## benjaminite (Ag3Bi7S12)
hybrid DFT (HSE06) results
calculated E_g: 1.18 eV

## FrAcS2 in R-3m
r2SCAN+rVV10 results
closest Ac–S contact distance: 3.01 Å
closest Fr–S contact distance: 3.62 Å

## BaBi2Te4 in Cmcm
r2SCAN+rVV10 results
atomic volume: 37.1 Å^3/atom

## BaTiOF4 in Pbcm
DFT (r2SCAN) results
elastic stiffness constant C11: 61.8 GPa
elastic stiffness constant C12: 45.3 GPa
elastic stiffness constant C13: 43.8 GPa
elastic stiffness constant C22: 138 GPa
elastic stiffness constant C23: 38.1 GPa
elastic stiffness constant C33: 130 GPa

## YPdCuGa2 in I-4m2
DFT (r2SCAN) results
unscreened plasma energy of the conduction electrons: 5.97 eV
ħω of the lowest plasmon: 13.94 eV
−ε′/ε″ (633 nm): 1.8
solar absorptance of an opaque sample: 30 %
visible transmittance T_vis at a film thickness of 10 nm: 55 %
hyperbolic window width: 0.00 eV

## Ti3NbMn8 in P3m1
DFT (r2SCAN) results
atomic volume: 14.3 Å^3/atom

## BaYMgNbO6 in P1
DFT (r2SCAN) results
number of electrons in occupied 2p states per O atom: 5.1
O 2p-band center vs. VBM (occupied states): -1.80 eV

## Mg5ZnIn2 in I4/mmm
DFT (r2SCAN) results
atomic volume: 21.4 Å^3/atom

## CaCu10In in Pmmm
DFT (r2SCAN) results
number of electrons in occupied 3d states per Cu atom: 9.8
centroid of the occupied Cu 3d PDOS (E_F = 0): -3.09 eV
number of electrons in occupied 5s states per In atom: 1.4
centroid of the occupied In 5s PDOS (E_F = 0): -5.52 eV
number of electrons in occupied 5p states per In atom: 2.5
centroid of the occupied In 5p PDOS (E_F = 0): -3.59 eV

## Li6SnI8 in Fm-3m
r2SCAN+rVV10 results
electron effective mass m_n* (density of states): 1.1 m₀
conduction band effective density of states N_c at 300 K: 3e+19 cm^-3
energy distance from the lowest conduction band to the next: 0.87 eV
hole effective mass: 1.2 m₀
DOS effective mass m*_DOS (holes): 4.9 m₀
effective density of states in the valence band at 300 K: 2.7e+20 cm^-3

## Ba2FeRhO6 in Fm-3m
r2SCAN+U results
wavelength of the reflectance dip: 530 nm
R at the reflectance dip: 15 %

## C4H5CdN2O4P in P21/c
r2SCAN+rVV10 results
shear modulus: 13.4 GPa
modulus of elasticity: 34.5 GPa
Poisson's ratio: 0.29
D_calc: 2.65 g/cc
B: 25.7 GPa
universal anisotropic index: 0.99